Computed values

Calculations on the band of the Ga-O stretch of O bonded to Ga and Mo (mixed with the Mo-O stretch of O bonded to Ga and Mo; one mode per cell) at the reacting site after the step O-H* + MoO2Cl2 → O-MoO2Cl* + HCl on amorphous InGaZnO4 with 6.9 OH per nm² (1.2 nm² cell) with r2SCAN+rVV10 (remark: one small patch, and a learned potential made the glass; the product may have lower forms; less sure, as it couples to atoms that were held) yield a relative contribution of the named vibration to the band of 64 %.

Calculations on ZrCl4 adsorbate on GaN(0001) with H atop three out of four surface Ga atoms (non-dissociative adsorption, θ = 0.95 nm⁻²) with r2SCAN+rVV10 (remark: the slab has an unscreened polarization field; a bond of the surface opens) yield a deformation energy of the surface of 0.85 eV, a ΔE_def of the adsorbate of 0.85 eV, an adsorbate-surface interaction energy relative to the deformed fragments of -3.88 eV, a non-local van der Waals contribution to the adsorption energy of -0.54 eV, a ΔZPE of adsorption of 0.02 eV and a highest harmonic vibrational frequency of the adsorbate of 408 cm-1.